Calculated properties

| Compound | Symmetry | Theory | Remark | Energy relative to the composition-weighted average of CaSnZn2O4 and CaSnCd2O4 in their Pmm2 forms [meV atom⁻¹] |
|---|---|---|---|---|
| CaSnZnCdO4 | Pm, #6 | HSE | doubtful: the cell and its end members may not have kept one structure | -35.81 |